Q: What does PET-OMat-S (machine-learned potential) give for monoclinic Ni2PtFe4Mn (space group Cm, No. 8)?
A: The lowest optical phonon at the zone centre (negative if imaginary) is 52.58 cm⁻¹.

Q: What does MEAM (force field) give for Pd3Ni (space group I4/mmm)?
A: The lowest optical phonon at the zone centre (negative if imaginary) is 143.0 cm⁻¹.

Q: What does MEAM (force field) give for monoclinic Ni8Co4Mn (space group C2/m, No. 12)?
A: The lowest optical phonon at the zone centre (negative if imaginary) is 92.55 cm⁻¹.

Task: estimate the PBEsol result for rhombohedral YLaSeS (space group R3m, No. 160).
Answer: lowest optical phonon at the zone centre (negative if imaginary) 122.5 cm⁻¹

Task: estimate the PBEsol result for Ba3Zn2P4 (space group C2/m).
Answer: lowest optical phonon at the zone centre (negative if imaginary) 56.06 cm⁻¹

Task: estimate the PBEsol result for tetragonal FeMoBaP2 (space group I-4m2, No. 119).
Answer: lowest optical phonon at the zone centre (negative if imaginary) 88.61 cm⁻¹

Q: What does PBEsol give for CaNiSiGe2 (space group I4mm)?
A: The lowest optical phonon at the zone centre (negative if imaginary) is 129.0 cm⁻¹.

Q: What does MACE-MPA-0 (machine-learned potential) give for GdAgSi (space group P-62m)?
A: The lowest optical phonon at the zone centre (negative if imaginary) is 77.94 cm⁻¹.

Task: estimate the MACE-MPA-0 (machine-learned potential) result for tetragonal Au7InGe2 (space group I4/mmm, No. 139).
Answer: lowest optical phonon at the zone centre (negative if imaginary) 20.87 cm⁻¹

Q: What does PBEsol give for hexagonal SnInY4C2 (space group P-6m2, No. 187)?
A: The lowest optical phonon at the zone centre (negative if imaginary) is 44.26 cm⁻¹.

Q: What does SevenNet-l3i5 (machine-learned potential) give for hexagonal BiSnPt2 (space group P-6m2, No. 187)?
A: The lowest optical phonon at the zone centre (negative if imaginary) is 42.06 cm⁻¹.

Task: estimate the SevenNet-l3i5 (machine-learned potential) result for CrRh5 (space group Cmmm).
Answer: lowest optical phonon at the zone centre (negative if imaginary) 95.21 cm⁻¹

Q: What does rVV10 give for monoclinic ReMoTaSe6 (space group Cm, No. 8)?
A: The lowest optical phonon at the zone centre (negative if imaginary) is 80.70 cm⁻¹.

Task: estimate the PBEsol result for monoclinic Pt3Co4Rh (space group C2/m, No. 12).
Answer: lowest optical phonon at the zone centre (negative if imaginary) 66.57 cm⁻¹

Q: What does PBEsol give for monoclinic AlCdAgTe3 (space group Cm, No. 8)?
A: The lowest optical phonon at the zone centre (negative if imaginary) is 29.07 cm⁻¹.

Task: estimate the PET-OMat-S (machine-learned potential) result for monoclinic ordered Mg0.5Cd0.5S0.75Se0.25 (space group Cm, No. 8).
Answer: lowest optical phonon at the zone centre (negative if imaginary) 41.21 cm⁻¹

Task: estimate the PBEsol result for cubic HgMnRb2Cl6 (space group Fm-3m, No. 225) (remark: not the ground state).
Answer: lowest optical phonon at the zone centre (negative if imaginary) -42.72 cm⁻¹

Q: What does EAM (force field) give for tetragonal CoFeTa4 (space group I422, No. 97)?
A: The lowest optical phonon at the zone centre (negative if imaginary) is 71.09 cm⁻¹.

Task: estimate the PBEsol result for trigonal Sn6CuAu3Pd2 (space group P-3m1, No. 164).
Answer: lowest optical phonon at the zone centre (negative if imaginary) 37.56 cm⁻¹

Task: estimate the SevenNet-l3i5 (machine-learned potential) result for tetragonal Ga3AuSc4 (space group P4/mmm, No. 123).
Answer: lowest optical phonon at the zone centre (negative if imaginary) 47.84 cm⁻¹

Q: What does MACE-MPA-0 (machine-learned potential) give for trigonal MoNbCr2N4 (space group P3m1, No. 156)?
A: The lowest optical phonon at the zone centre (negative if imaginary) is 107.3 cm⁻¹.

Q: What does PET-OMat-S (machine-learned potential) give for orthorhombic HgIn4Se3 (space group Pmn21, No. 31)?
A: The lowest optical phonon at the zone centre (negative if imaginary) is 21.22 cm⁻¹.

Task: estimate the PET-OMat-S (machine-learned potential) result for tetragonal CrTi4Ge3 (space group I4/mcm, No. 140).
Answer: lowest optical phonon at the zone centre (negative if imaginary) 109.0 cm⁻¹

Q: What does PBEsol give for tetragonal BeGeSb2 (space group I-42d, No. 122)?
A: The lowest optical phonon at the zone centre (negative if imaginary) is 64.96 cm⁻¹.